Simulation summary

With r²SCAN, we obtain for CuAs2P2Br (P-1) a volume of 23 Å³ per atom.
With r²SCAN, we obtain for PdCaCs2F6 (I4/mmm) a volume of 19 Å³ per atom.
With r²SCAN, we obtain for antifluorite Ca2Si a volume of 31 Å³ per atom.
Calculations on Nb3Mn10Fe2B4 (Immm) with r²SCAN yield a volume of 13 Å³ per atom.